Simulation summary

HfTaO₄(101) surface in P4/mmm, 5.8 Å film / PW91 / density of electronic states g(E) within roughly 0.2 eV on either side of the Fermi level: 0.694 states/eV per atom
MnAs in Pnma / DFT (LDA) / density of electronic states g(E) within roughly 0.2 eV on either side of the Fermi level: 0.570 states/eV per atom / spin polarization near E_F: -20.31 % / highest spin moment of any atom: 1.947 μ_B; vs experiment: MnAs (NiAs type, P63/mmc): ordered moment 2.7 μB (powder, for Mn, 293 K, magnetic form factor extrapolated to zero scattering vector, neutron diffraction)
MnFe in P4/mmm / BLYP (remark: doubtful) / density of electronic states g(E) within roughly 0.2 eV on either side of the Fermi level: 1.528 states/eV per atom / Fermi velocity averaged over the Fermi surface: 3.303 10⁵ m/s
monoclinic Cr₃S₄(001) surface, 10.8 Å film / PW91 / density of electronic states g(E) within roughly 0.2 eV on either side of the Fermi level: 0.399 states/eV per atom / spin polarization near E_F: 36.18 % / highest spin moment of any atom: 3.086 μ_B
TaWN₂(100) surface in Imm2, 8.7 Å film / optB88-vdW / density of electronic states g(E) within roughly 0.2 eV on either side of the Fermi level: 0.342 states/eV per atom
2H-metallic silver(11-20) surface, 5.9 Å film / DFT (PBE) (remark: doubtful) / density of electronic states g(E) within roughly 0.2 eV on either side of the Fermi level: 0.438 states/eV per atom
CoNiAl2 in Pmma / DFT (PBE) / density of electronic states g(E) within roughly 0.2 eV on either side of the Fermi level: 0.548 states/eV per atom
NbMoSe₄ in Cm, freestanding sheet, 1 layer / DFT (LDA) / density of electronic states g(E) within roughly 0.2 eV on either side of the Fermi level: 0.707 states/eV per atom
indium monoantimonide(010) surface in Pmmn, 15.0 Å film / DFT (PBE) (remark: doubtful) / density of electronic states g(E) within roughly 0.2 eV on either side of the Fermi level: 0.484 states/eV per atom
Pb₅Sb(10-10) surface in R32, 5.2 Å film / DFT (LDA) (remark: doubtful) / density of electronic states g(E) within roughly 0.2 eV on either side of the Fermi level: 0.477 states/eV per atom
LiAg2Ga in Fm-3m, (110) surface, 4.4 Å film / DFT (PBE) (remark: doubtful) / density of electronic states g(E) within roughly 0.2 eV on either side of the Fermi level: 0.358 states/eV per atom
HfTiGa₂As₂(100) surface in C2, 4.4 Å film / DFT (PBE) (remark: doubtful) / density of electronic states g(E) within roughly 0.2 eV on either side of the Fermi level: 0.287 states/eV per atom
tetragonal rutile vanadium(IV) oxide(100) surface, 6.9 Å film / DFT (PBE) / density of electronic states g(E) within roughly 0.2 eV on either side of the Fermi level: 0.410 states/eV per atom / spin polarization near E_F: 95.26 % / highest spin moment of any atom: 1.176 μ_B
CoNiGeSi₃, slab model of the (11-20) surface, about 8 Å thick / DFT (r2SCAN) / density of electronic states g(E) within roughly 0.2 eV on either side of the Fermi level: 0.411 states/eV per atom
B₂CTe in P3m1 / MS2 / density of electronic states g(E) within roughly 0.2 eV on either side of the Fermi level: 0.237 states/eV per atom / Fermi velocity averaged over the Fermi surface: 6.299 10⁵ m/s
zirconium sulfocarbide MAX phase(11-20) surface, 8.5 Å film / revPBE / density of electronic states g(E) within roughly 0.2 eV on either side of the Fermi level: 0.446 states/eV per atom
MnP-type zirconium monotelluride(010) surface, 7.6 Å film / WC / density of electronic states g(E) within roughly 0.2 eV on either side of the Fermi level: 0.657 states/eV per atom
NaIn(110) surface in Pm-3m, 10.7 Å film / DFT (PBE) / density of electronic states g(E) within roughly 0.2 eV on either side of the Fermi level: 0.490 states/eV per atom
ZrSeTe in P3m1, freestanding sheet, 5 layers / WC / density of electronic states g(E) within roughly 0.2 eV on either side of the Fermi level: 0.261 states/eV per atom
damiaoite (PtIn₂), (111) slab, 7.5 Å film / DFT (PBE) / density of electronic states g(E) within roughly 0.2 eV on either side of the Fermi level: 0.585 states/eV per atom
L12 MnPt₃(111) surface, 6.7 Å film / DFT (r2SCAN) / density of electronic states g(E) within roughly 0.2 eV on either side of the Fermi level: 0.806 states/eV per atom / spin polarization near E_F: -17.17 % / highest spin moment of any atom: 4.240 μ_B
CoPtGeSi(100) surface in Pmn2₁, 3.5 Å film / DFT (r2SCAN) / density of electronic states g(E) within roughly 0.2 eV on either side of the Fermi level: 0.563 states/eV per atom
ZrGa₃(100) surface in I4/mmm, 3.9 Å film / DFT (PBE) / density of electronic states g(E) within roughly 0.2 eV on either side of the Fermi level: 0.719 states/eV per atom
TiGeSi in F222 / AM05 / density of electronic states g(E) within roughly 0.2 eV on either side of the Fermi level: 0.371 states/eV per atom